| formula | symmetry | theory | magnetization M [μB/atom] |
|---|---|---|---|
| Zr-Au compound ZrAu$_{4}$ | Pnma, No. 62 | r²SCAN | 0.0 |
| Cs$_{2}$Cu$_{2}$TiSe$_{4}$ (cesium copper titanium selenide) | P4$_{2}$/mcm, No. 132 | r2SCAN+rVV10 | 0.0 |
| Na2Al2Sb2O7 | P-3 | PBE | 0.0 |
| Ba8Fe3N8 | C2/m | r²SCAN | 0.0 |
| AgRe$_{3}$Se$_{5}$ (silver rhenium selenide) | P-1, No. 2 | r2SCAN+rVV10 | 0.0 |
| B2 Ca1 O6 Pt1 | R-3, No. 148 | r2SCAN+rVV10 | 0.0 |
| Mn1 O4 S1 | P-1, No. 2 | r2SCAN+U | 0.0 |
| FrCaI$_{3}$ (francium calcium iodide) | P6$_{3}$/mmc, No. 194 | r2SCAN+rVV10 | 0.0 |
| Cl1 F2 V1 | P4$_{2}$/mnm, No. 136 | r²SCAN | 0.5 |
| KMn$_{2}$O$_{4}$ (potassium manganese oxide) | C2/c, No. 15 | r2SCAN+U | 0.0 |
| C14 Laves phase NbFe$_{2}$ | - | r²SCAN | 1.5 |
| TlAu$_{4}$I$_{5}$ (thallium gold iodide) | P-42$_{1}$m, No. 113 | r2SCAN+rVV10 | 0.0 |
| Rb$_{2}$TlSb$_{3}$ (rubidium thallium antimonide) | R3m, No. 160 | HSEsol | 0.0 |
| Cu1 La1 Se4 Si1 | I-4, No. 82 | r2SCAN+rVV10 | 0.0 |
| CsMn$_{2}$O$_{4}$ (cesium manganese oxide) | I-4, No. 82 | r2SCAN+U | 1.0 |
| Cl1 Li2 N3 | Ibam, No. 72 | PBE | 0.0 |
| Mg-Ir compound Mg$_{3}$Ir | P6$_{3}$/mmc, No. 194 | r²SCAN | 0.0 |
| LiAlTe$_{2}$ (lithium aluminum telluride) | Cc, No. 9 | r2SCAN+rVV10 | 0.0 |
| Fr$_{3}$SnBr$_{5}$ (francium tin bromide) | P4/mmm, No. 123 | r2SCAN+rVV10 | 0.0 |
| Ag1 P2 Rh1 S6 | P-31c, No. 163 | r²SCAN | 0.0 |
| Cs1 F1 Fe2 O3 | P6$_{3}$22, No. 182 | PBE | 0.0 |
| Ra$_{2}$AcTaO$_{6}$ (radium actinium tantalum oxide) | R-3, No. 148 | r2SCANh | 0.0 |
| luberoite (Pt$_{5}$Se$_{4}$) | - | r²SCAN | 0.0 |
| TiV$_{2}$O$_{7}$ (titanium vanadium oxide) | P2$_{1}$/m, No. 11 | r2SCAN+U | 0.0 |
| Ru3Sn3As4 | Im-3m | r²SCAN | 0.0 |
| BeMn4S5 | P3m1 | r²SCAN | 0.0 |
| Ra2MnPoO6 | Fm-3m | r2SCAN+U | 0.0 |
| ScIr$_{2}$Si$_{2}$ (scandium iridium silicide) | I4/mmm, No. 139 | r²SCAN | 0.0 |
| KAlS$_{2}$ (potassium aluminum sulfide) | I-42d, No. 122 | r2SCANh | 0.0 |
| Ag3O2 | Immm | r²SCAN | 0.0 |
| LiBe$_{5}$H$_{11}$ (lithium beryllium hydride) | C222$_{1}$, No. 20 | PBEsol | 0.0 |
| Ir-Zn-In compound IrZn$_{2}$In | Cmcm, No. 63 | r²SCAN | 0.0 |